compound & symmetry & case & method & remark & result \\
\hline
TiNb2C2 & C2/c & P substituting for C, 1 in 12 & r2SCAN+SOC & doubtful: it includes the strain energy of another functional's geometry & substitution energy E_sub 1.19 eV \\
Ni₂LaGeSb & P4/nmm & - & HSE06 & - & DOS within ~0.2 eV of E_F 0.336 states/eV per atom \\
ordered PbSe₀.₄Te₀.₆ & I4/mmm & - & HISS & - & calculated band gap 0.96 eV \\
U₂O₄BrCl & - & two-dimensional crystal & r2SCAN & - & highest spin magnetic moment among all atomic sites 0.868 Bohr magnetons; E_mix (reference: UO₂Br and UO₂Cl sheets of the same type) -6.795 meV per atom \\
Sc2PBi & P63/mmc & Sb substituting for Bi, 1 in 8 & HSE06 & - & substitution energy E_sub -0.58 eV \\
β-NaFeO2-type magnesium tin nitride & - & - & PET-OMat-S (machine-learned potential) & - & atomic volume 14.3 Å3/atom \\
ZnSr₂PAs & P2₁/m & (100)-oriented surface, 21.1 Å film & HSE06 & - & calculated E_g^dir 1.097 eV \\
Nb2Ru3Al & P4/mmm & neutral Nb-on-Ru antisite (8-fold site), 24-atom cell, from the pure elements & rVV10 & - & E_form -0.23 eV \\
ZrHfS₂Se₂ & P2₁/m & two-dimensional crystal, 1 layer & r2SCAN+D3(BJ) & - & enthalpy of formation -1.64 eV/atom \\
CdCu₂SiS₃Te & Cm & phosphorus atom occupying a sulfur lattice site (site 1 of 2), 1 in 12 & PBEsol+D3(BJ) & doubtful: it includes the strain energy of another functional's geometry & substitution energy E_sub 1.45 eV \\
K2OsBr6 & C2/m & (110) surface, 17.6 Å film & HSE06 & - & ionization energy 6.16 eV \\
Au₃BaSi & C2/m & neutral barium-on-gold antisite defect (8-fold site), 30-atom cell, from the pure elements & rev-vdW-DF2 & doubtful: it includes the strain energy of another functional's geometry & E_form 1.18 eV \\
Cu₂AgPt₉ & P4/mmm & lead atom occupying a silver lattice site, 1 in 4 & SOGGA & - & DOS within ~0.4 eV of E_F 0.886 states/eV per atom \\
GaFe₂Ru & F4̄3m & neutral ruthenium-on-iron antisite defect (next to 4 Fe and 4 Ru), 32-atom cell & r2SCAN & - & average outward movement of the atoms coordinating the defect site 0.034 Å; maximum atomic displacement in the host lattice 0.038 Å \\
Zr2S3 & R-3 & (11-20) surface, 9.2 Å film & LDA & - & work function φ 4.90 eV \\
Ni₂Zr₂GeSb & Fdd2 & hafnium atom occupying a zirconium lattice site, 1 in 8 & r2SCAN & - & substitution energy E_sub 0.26 eV \\
BiSn₂SbTe₅ & Cm & (010)-oriented surface, 12.4 Å film & r2SCAN & - & mean nearest-neighbor separation 2.915 Å; vertical distance between the film's topmost and bottommost nuclei 10.18 Å; minimum interatomic distance 2.774 Å \\
Sc₅GeTe₄ & I4/m & (100)-oriented surface, 9.1 Å film & r2SCAN+D3(BJ)-ATM+SOC & - & DOS within ~0.2 eV of E_F 0.615 states/eV per atom \\
CuSnBaSe₃ & P2₁/m & - & MACE-MPA-0 (machine-learned potential) & - & bulk modulus K 32 GPa \\
FeSi (iron monosilicide) & Pm3̄m & germanium atom occupying a silicon lattice site, 1 in 16 & HSE06 & - & DOS within ~0.4 eV of E_F 0.065 states/eV per atom \\
In₆PtSr₂ & P3̄m1 & (101̄0)-oriented surface, 17.1 Å film & PBEsol & doubtful & DOS within ~0.2 eV of E_F 0.554 states/eV per atom \\
Zn₄BeTe₅ & I4̄ & - & SevenNet-l3i5 (machine-learned potential) & - & enthalpy of formation -0.46 eV/atom \\
FeNa₄O₃ & Cc & - & optB88-vdW & - & highest spin magnetic moment among all atomic sites 3.283 Bohr magnetons \\
Ta5Cu & C2/m & - & PBEsol & - & atomic volume 16.8 Å3/atom \\
Cr3Si-type PtV₃ & - & hafnium atom occupying a vanadium lattice site, 1 in 24 & HSE06 & - & DOS within ~0.4 eV of E_F 0.755 states/eV per atom \\
GaZn₃Au₄Sr₂ & P4̄m2 & neutral zinc vacancy defect (4-fold site), 30-atom cell, from the pure elements & PBEsol & - & E_form 0.84 eV \\
Ca₂GeAs₂ & Cmc2₁ & - & r2SCAN & - & atomic volume 24.4 Å3/atom \\
LiFeAl2O6 & C2/m & Mn substituting for Fe, 1 in 5 & N12 & not the ground state & net spin magnetization integrated over the cell 14 Bohr magnetons; highest spin magnetic moment among all atomic sites 2.272 Bohr magnetons \\
CuScMg₂ & P4mm & - & HSE06 & - & elastic constant C33 67.00 GPa; elastic constant C44 47.84 GPa; ν_VRH 0.235 \\
Bi₂CaO₆ & P3̄1m & - & PBEsol & doubtful & directionally averaged hole effective mass (harmonic mean) 3.535 m_e \\
Sc2Ga3AlN6 & C2/m & - & HISS+SOC & - & average electron effective mass 0.54 m_e \\
MoTaN & P4/nmm & (110)-oriented surface, 10.8 Å film & r2SCAN & - & surface energy σ 2.53 J m-2 \\